electron-induced ion-pair dissociation of gaseous RuCl(CO) into CO⁺ and RuCl⁻
functional: r2SCAN-D4//ωB97X-D3(BJ)
remark: not checked against measurements; a ground state's spin is unsure
thermochemical threshold energy at 0 K: 14.60 eV

the gas-phase dissociative electron attachment e⁻ + SnCl2(NH2) → SnCl2 + NH2⁻
functional: ωB97M-V//ωB97X-D3(BJ)
remark: not checked against measurements
thermochemical threshold energy at 0 K: 0.59 eV

gas-phase ion-pair formation e⁻ + CF3CH=CF2 → CF3CCF2⁺ (rearranged) + H⁻ + e⁻, parent molecule: 1,1,3,3,3-pentafluoropropene
functional: ωB97M-V//ωB97X-D3(BJ)
remark: not checked against measurements
thermochemical threshold energy at 0 K: 11.94 eV

dissociative electron ionisation of an isolated TeO2Cl molecule into TeOCl⁺, atomic oxygen and 2 outgoing electrons
functional: CCSD(T)//ωB97X-D3(BJ)
remark: not checked against measurements
thermochemical threshold energy at 0 K: 11.36 eV

the gas-phase ion-pair formation e⁻ + SiMe(NMe2)3 → SiMe(NMe2)2⁺ + NMe2⁻ + e⁻
functional: ωB97M-V//ωB97X-D3(BJ)
remark: not checked against measurements
thermochemical threshold energy at 0 K: 8.81 eV

reaction CF3CH=CF2(g) + e⁻ → CF3CHCF(g) + F⁺(g) + 2e⁻, parent molecule: 1,1,3,3,3-pentafluoropropene
functional: PBE0-D3(BJ)//ωB97X-D3(BJ)
thermochemical threshold energy at 0 K: 22.83 eV

gas-phase dissociative ionization e⁻ + MoO2Me → MoO2 + CH3⁺ + 2 e⁻
functional: ωB97M-V//ωB97X-D3(BJ)
remark: not checked against measurements
thermochemical threshold energy at 0 K: 12.73 eV

gas-phase ion-pair formation e⁻ + Ga(acac) → Ga⁺ + acac⁻ + e⁻, acac: acetylacetonato
functional: r2SCAN-D4//ωB97X-D3(BJ)
remark: not checked against measurements
thermochemical threshold energy at 0 K: 7.78 eV

electron-induced dipolar dissociation of gaseous Pt(PF3)4 into Pt(PF3)3⁺ and PF3⁻
functional: r2SCAN-D4//ωB97X-D3(BJ)
remark: not checked against measurements
thermochemical threshold energy at 0 K: 9.85 eV

gas-phase dissociative electron attachment e⁻ + TeMe(SH) → TeMe⁻ + SH
functional: CCSD(T)//ωB97X-D3(BJ)
remark: not checked against measurements
thermochemical threshold energy at 0 K: 0.50 eV

the gas-phase dissociative ionization e⁻ + BeBr → Be⁺ + Br + 2 e⁻
functional: CCSD(T)//ωB97X-D3(BJ)
remark: not checked against measurements
thermochemical threshold energy at 0 K: 12.36 eV

electron-attachment-induced cleavage of vapor-phase SnClI3 into neutral SnI3 and the atomic chlorine anion
functional: B2GP-PLYP-D3(BJ)//ωB97X-D3(BJ)
remark: not checked against measurements
thermochemical threshold energy at 0 K: -0.19 eV

gas-phase dissociative ionization e⁻ + Zn(OSiMe3)2 → Zn(OSiMe3)⁺ (rearranged) + OSiMe3 + 2 e⁻
functional: PBE0-D3(BJ)//ωB97X-D3(BJ)
remark: not checked against measurements
thermochemical threshold energy at 0 K: 10.36 eV

fragmentation of an isolated HfCl(NH3) molecule into HfCl⁻ and NH3 upon electron attachment
functional: PBE0-D3(BJ)//ωB97X-D3(BJ)
remark: not checked against measurements
thermochemical threshold energy at 0 K: 0.64 eV

gas-phase dissociative ionization e⁻ + V(NEtMe)2 → V(NEtMe) + NEtMe⁺ (rearranged) + 2 e⁻
functional: PBE0-D3(BJ)//ωB97X-D3(BJ)
remark: not checked against measurements
thermochemical threshold energy at 0 K: 8.35 eV

electron-attachment-induced cleavage of vapor-phase TiOI into neutral TiI and the atomic oxygen anion
functional: B2GP-PLYP-D3(BJ)//ωB97X-D3(BJ)
remark: not checked against measurements
thermochemical threshold energy at 0 K: 5.89 eV

CO⁺ + MnCl(CO)2 + 2e⁻ fragmentation channel of gas-phase MnCl(CO)3 under electron impact
functional: PBE0-D3(BJ)//ωB97X-D3(BJ)
remark: not checked against measurements
thermochemical threshold energy at 0 K: 14.74 eV

gas-phase ion-pair formation e⁻ + Mg(EtCp) → Mg⁺ + EtCp⁻ + e⁻
functional: ωB97M-V//ωB97X-D3(BJ)
remark: not checked against measurements
thermochemical threshold energy at 0 K: 7.63 eV

gas-phase dissociative electron attachment e⁻ + GaMe2(SH) → GaMe2 + SH⁻
functional: B2GP-PLYP-D3(BJ)//ωB97X-D3(BJ)
remark: not checked against measurements
thermochemical threshold energy at 0 K: 1.63 eV

electron-attachment-induced cleavage of vapor-phase NbF2Cl into neutral NbF2 and the atomic chlorine anion
functional: B2GP-PLYP-D3(BJ)//ωB97X-D3(BJ)
remark: not checked against measurements
thermochemical threshold energy at 0 K: 0.87 eV

gas-phase WF4⁺ production via e⁻ + WF4(NH2) → WF4⁺ + NH2 + 2e⁻
functional: PBE0-D3(BJ)//ωB97X-D3(BJ)
remark: not checked against measurements
thermochemical threshold energy at 0 K: 12.52 eV

production of NH2⁻ plus Sc(NH2) by dissociative attachment of a free electron to vapor-phase Sc(NH2)2
functional: PBE0-D3(BJ)//ωB97X-D3(BJ)
remark: not checked against measurements
thermochemical threshold energy at 0 K: 3.38 eV

gas-phase DEA reaction VO2 + e⁻ → VO⁻ + O
functional: r2SCAN-D4//ωB97X-D3(BJ)
remark: not checked against measurements
thermochemical threshold energy at 0 K: 4.95 eV

the gas-phase dissociative electron attachment e⁻ + SnMe2Br2 → SnMe2Br⁻ + Br
functional: CCSD(T)//ωB97X-D3(BJ)
remark: not checked against measurements
thermochemical threshold energy at 0 K: 1.04 eV